DFT results

formula  symmetry  functional  result  observed
Mn2CoKO6  C2/m  r²SCAN+U  heat of formation -1.81 eV/atom  -
MoReB  Ima2  r2SCAN  calculated density 13.76 g/cm^3; cohesive energy (E_coh) 6.76 eV/atom; total DOS at the Fermi energy 0.51 per eV per atom  -
PdY2BaO5  P4/mbm  r2SCAN  calculated density 6.68 g/cm^3; cohesive energy (E_coh) 6.13 eV/atom  -
ordered Rb0.75Li0.25Sn  P21  HSE06  calculated smallest direct band-gap energy Eg,dir 1.40 eV  -
La2Ru2Cl  P-6m2  r²SCAN+rVV10  volume per atom 26.1 Å^3/atom  -
LiGaH4  Cc  r2SCAN  heat of formation -0.14 eV/atom  -
NiSr2TeO6  Fm-3m  r²SCAN+U  calculated density 6.12 g/cm^3  NiSr2TeO6 (monoclinic distorted perovskite, C2/m): density = 6.15 g/cm³ (X-ray density, X-ray diffraction)
TiVB4  R-3m  r2SCAN  net magnetization 0.00 Bohr magnetons per atom  -
Ag2Lu2CaS5  Cm  r2SCAN  heat of formation -1.68 eV/atom  -
Mn5As2F30  P-1  r²SCAN+U  calculated density 3.70 g/cm^3; energy relative to competing phases 17 meV per atom  -
K2Cd3Pb  P63/mmc  PBE  heat of formation -0.13 eV/atom  -
KSb4F13  I4/m  r²SCAN+D3  net magnetization 0.00 Bohr magnetons per atom  -